Calculations on Ru(EtCp)2 adsorbed on Ru(0001) precovered with 7.5 NH per nm² (simulation cell of 1.59 nm² in the surface plane) with r²SCAN+rVV10//rev-vdW-DF2 (remark: the same calculation in rev-vdW-DF2 missed its lab check on clean surfaces) yield an adsorption energy (negative if bound) of -1.32 eV.
Calculations on SiMeCl3 adsorbed on Si(100)-(2×1), with one Cl on each dimer atom (molecularly adsorbed at 0.85 per nm²) with rev-vdW-DF2//r²SCAN+rVV10 (remark: not checked against measurements) yield an adsorption energy (negative if bound) of -0.28 eV.